We ran HSE06 on r2SCAN geometries on an O atom (bonded to 1 In and 2 Ga; 3.34 Å from the defect) at an O vacancy (charge 0; the missing O was bonded to 2 Ga and 1 Zn; nearest metals Zn at 1.5 Å, Ga at 1.5 Å, Ga at 2.6 Å, In at 3.3 Å and In at 3.8 Å) in a-InGaZnO4 at a low density of 5.24 g/cm³ (remark: such values missed their lab check; a learned potential made the glass; includes a lasting rearrangement of the glass) and found that its nuclear quadrupole coupling constant C_Q of ¹⁷O is 4.04 MHz.